formula & symmetry & functional & plasma frequency ω$_{p}$ [eV] & square root of the mean-square Fermi velocity [×10⁵ m/s] & ρ$_{0}$ × λ [×10⁻¹⁶ Ω m²] & minimum plasma frequency [eV] & ω$_{p}$,max [eV] & product of resistivity and electron mean free path along the most favourable axis [×10⁻¹⁶ Ω m²] \\
\hline
Na$_{3}$PaTi$_{2}$Te$_{6}$ & C2/m & r²SCAN+rVV10 & 0.28 & 1.16 & 816 & 0.12 & 0.41 & 459 \\
YPtGa4 & Cmcm & DFT (r2SCAN) & 4.83 & 7.80 & 17.4 & 3.70 & 5.34 & 14.8 \\
Hf$_{2}$In & P6$_{3}$/mmc & DFT (r2SCAN) & 3.93 & 3.58 & 12.1 & 3.01 & 5.30 & 7.15 \\
SrLa$_{3}$Bi$_{4}$ & P2/c & r²SCAN+rVV10 & 2.33 & 3.51 & 35.3 & 2.18 & 2.45 & 32.4 \\
PtCrO$_{4}$ & I4$_{1}$md & DFT (r2SCAN) & 2.15 & 2.43 & 27.2 & 2.13 & 2.18 & 21.1 \\
La$_{2}$Rh$_{4}$Sn$_{3}$ & Cmce & DFT (r2SCAN) & 2.42 & 2.86 & 25.9 & 2.09 & 2.64 & 22.8 \\
CrCo$_{2}$ZnC & P4/mmm & DFT (r2SCAN) & 3.57 & 2.72 & 11.9 & 2.44 & 5.12 & 5.86 \\
ordered BaIn$_{0.5}$Ga$_{1.5}$ & Cm & DFT (r2SCAN) & 2.19 & 5.42 & 58.4 & 1.78 & 2.55 & 43.6 \\
Sr$_{3}$AlTi$_{2}$O$_{9}$ & P$\bar{3}$m1 & DFT (r2SCAN) & 1.83 & 2.31 & 37.6 & 1.80 & 1.84 & 37.3 \\
TaNi$_{12}$Ge$_{3}$ & P4/mmm & DFT (r2SCAN) & 2.15 & 3.04 & 33.1 & 1.19 & 2.49 & 24.4 \\
Li$_{3}$Mg$_{4}$Cu & P4/mmm & DFT (r2SCAN) & 6.81 & 9.79 & 10.8 & 6.46 & 6.98 & 9.83 \\
LaIrAs2 & Cmcm & DFT (r2SCAN) & 4.13 & 6.92 & 20.9 & 2.47 & 5.13 & 15.5 \\